DFT results

[r2SCAN] Ca7In2Ga (space group C2/c): magnetisation = 0.032 T, spin polarisation at Fermi level = -63 %
[r2SCAN] Sr3Y2PuN6 (space group C2/m): magnetisation = 0.12 T
[r2SCAN] Ni3Ir (space group Pmmn): magnetisation = 0.86 T, spin polarisation at Fermi level = -64 %
[r2SCAN+rVV10] Eu2SnBr6 (space group R-3m): magnetisation = 0.52 T, spin polarisation at Fermi level = 80 %
[r2SCAN] Ba3InSn2O9 (space group P-3m1): magnetisation = 0.053 T, spin polarisation at Fermi level = -94 %
[r2SCAN] Nb3V8Au (space group P3m1): magnetisation = 0.066 T, spin polarisation at Fermi level = -14 %
[r2SCAN+U] CsTl2V3F12 (space group R-3m): magnetisation = 0.23 T
[r2SCAN] BaCuF6 (space group R-3m): magnetisation = 0.11 T, spin polarisation at Fermi level = 100 %
[r2SCAN+U] SrMg30NiO32 (space group P4/mmm): magnetisation = 0.038 T
[r2SCAN] GdZnTl (space group P6_3/mmc): magnetisation = 1.25 T, spin polarisation at Fermi level = -7 %
[r2SCAN+U] Fe5O3F7 (space group C2): magnetisation = 0.20 T
[r2SCAN] Sc5Co4Cu (space group P4/mmm): magnetisation = 0.11 T, spin polarisation at Fermi level = 21 %